First-principles data

DFT-PBEsol run on trigonal Pb2Ge5Si5 [P3m1] finished: density of states N(E) averaged over approximately EF ± 0.4 eV = 0.122 states/eV per atom
DFT-PBEsol run on orthorhombic YSc5N6 (yttrium scandium nitride) [Cmmm] finished: density of states N(E) averaged over approximately EF ± 0.4 eV = 0.046 states/eV per atom
rev-vdW-DF2 run on rock-salt HfN [Fm-3m], O_{N} center, 1 in every 16 substituted finished: density of states N(E) averaged over approximately EF ± 0.4 eV = 0.302 states/eV per atom
DFT-PBEsol run on monoclinic Ni3IrSi4 (nickel iridium silicide) [Pm] finished: density of states N(E) averaged over approximately EF ± 0.4 eV = 0.283 states/eV per atom
DFT-PBEsol run on rutile VO2 [P4_2/mnm] finished: density of states N(E) averaged over approximately EF ± 0.4 eV = 0.539 states/eV per atom, spin polarization near EF = 71.25 %, highest spin magnetic moment among all atomic sites = 1.013 μ_B
DFT-PBEsol run on Hf3Ti2Ga3 [P63/mcm], neutral Ti vacancy, 32-atom cell finished: density of states N(E) averaged over approximately EF ± 0.4 eV = 0.934 states/eV per atom
DFT-r2SCAN run on trigonal WMo2CrN4 (tungsten molybdenum chromium nitride) [P3m1] (remark: doubtful) finished: density of states N(E) averaged over approximately EF ± 0.4 eV = 0.534 states/eV per atom
DFT-PBEsol run on anti-Th3P4-type La4Sb3, In_{Sb} center, 1 in every 12 substituted finished: density of states N(E) averaged over approximately EF ± 0.4 eV = 0.899 states/eV per atom
r2SCAN+SOC run on TaTi2Se6 (tantalum titanium selenide), P_{Se} center (next to 3 Ti) in a sheet, x_P = 16.7% finished: density of states N(E) averaged over approximately EF ± 0.4 eV = 0.203 states/eV per atom
SCAN run on Hf3Zr2S5Te5 [P3m1], I substituting for Te (site 3 of 5), 20% I finished: density of states N(E) averaged over approximately EF ± 0.4 eV = 0.314 states/eV per atom
PBE+D3(BJ) run on orthorhombic CuSn3O4 (copper tin oxide) [Pmm2] finished: density of states N(E) averaged over approximately EF ± 0.4 eV = 0.225 states/eV per atom
r2SCAN+SOC run on HfZrTi2N4 [C2/m], neutral Hf vacancy, 32-atom cell finished: density of states N(E) averaged over approximately EF ± 0.4 eV = 0.313 states/eV per atom
rVV10 run on rhombohedral W3Mo4 intermetallic [R3m], Cr_{W} center (next to 4 Mo and 4 W), 1 in every 12 substituted finished: density of states N(E) averaged over approximately EF ± 0.4 eV = 0.581 states/eV per atom
r2SCAN+D3(BJ)-ATM+SOC run on BaGa2 [P4/nmm] finished: density of states N(E) averaged over approximately EF ± 0.4 eV = 0.267 states/eV per atom
DFT-PBEsol run on triclinic In4N2PSb [P1] finished: density of states N(E) averaged over approximately EF ± 0.4 eV = 0.218 states/eV per atom
DFT-PBEsol run on trigonal Y3Ti5CdSi6 (yttrium titanium cadmium silicide) [P31m] finished: density of states N(E) averaged over approximately EF ± 0.4 eV = 0.768 states/eV per atom, spin polarization near EF = -0.60 %, highest spin magnetic moment among all atomic sites = 0.534 μ_B, formation energy referenced to the P-3m1 phases of YTi2Si2 and YCd2Si2 = -4.096 meV per atom
DFT-r2SCAN run on TiSi [Cmmm], under +1.2% of biaxial strain in the (100) plane finished: density of states N(E) averaged over approximately EF ± 0.4 eV = 0.559 states/eV per atom
DFT-PBEsol run on orthorhombic Pt2GeSi [Pmc2_1] finished: density of states N(E) averaged over approximately EF ± 0.4 eV = 0.249 states/eV per atom
DFT-PBE run on rhombohedral Hf2Zr2C3 (hafnium zirconium carbide) [R3m] finished: density of states N(E) averaged over approximately EF ± 0.4 eV = 0.369 states/eV per atom
revPBE run on tetragonal SrPdZnSi2 (strontium palladium zinc silicide) [I-4m2] finished: density of states N(E) averaged over approximately EF ± 0.4 eV = 0.328 states/eV per atom
DFT-PBE run on tetragonal Ru2ZnSi (ruthenium zinc silicide) [P4/mmm] finished: density of states N(E) averaged over approximately EF ± 0.4 eV = 0.756 states/eV per atom
WC run on AlSb (aluminum antimonide), neutral V_{Al} center in a sheet, supercell of 36 atoms finished: density of states N(E) averaged over approximately EF ± 0.4 eV = 0.494 states/eV per atom
DFT-PBEsol run on cubic Co6NiRuSi16 (cobalt nickel ruthenium silicide) [Fm-3m] finished: density of states N(E) averaged over approximately EF ± 0.4 eV = 0.331 states/eV per atom, formation energy referenced to the Pm-3m phases of Co3NiSi8 and Co3RuSi8 = 1.252 meV per atom
rev-vdW-DF2 run on Nb4AlC3 [P63/mmc] finished: density of states N(E) averaged over approximately EF ± 0.4 eV = 0.310 states/eV per atom